First-principles data

HfGeSi4N8 (space group #82), +0.5% uniaxial strain along [001] by GFN1-xTB (tight binding) -> strain-induced change in total energy 0.094 meV/atom, axial stress under uniaxial loading (tensile positive) 0.540 GPa
LaPbAlHfO6 (space group #216) by HSE03 -> theoretical smallest valence-to-conduction band gap at the same k-point 4.560 eV
TiTaCo6 (space group P4/mmm) by MACE-MPA-0 (machine-learned potential) -> min. optical phonon freq. at Γ (imag. as negative) 124.5 cm-1
Ti2Ta2NbIr5 (space group P4/mmm) by DFT-PBEsol -> E_form -0.69 eV per atom